Calculated properties

At the PBEsol+DMFT level, a (001) slab of Ir4Mn (space group #87) (t_film = 7.6 Å) (remark: not the ground state) shows a largest long-lived d-shell local moment in the paramagnetic state of 3.891 μB and a highest instantaneous on-site magnetic moment of the d electrons of 3.993 μB.
According to PBEsol+DMFT, a neutral vacant tantalum site in Fe4HfTa (space group #216) (24-atom supercell) has a largest long-lived d-shell local moment in the paramagnetic state of 0.976 μB and a highest instantaneous on-site magnetic moment of the d electrons of 2.042 μB.
At the PBEsol+DMFT level, a copper atom occupying a nickel lattice site in trirutile nickel tantalate (on 1 of 4 sublattice sites) shows a largest long-lived d-shell local moment in the paramagnetic state of 1.856 μB and a highest instantaneous on-site magnetic moment of the d electrons of 1.899 μB.
At the PBEsol+DMFT level, Co7InMn4Si4 (space group #227) (distant dopant pair) shows a largest long-lived d-shell local moment in the paramagnetic state of 3.370 μB and a highest instantaneous on-site magnetic moment of the d electrons of 3.557 μB.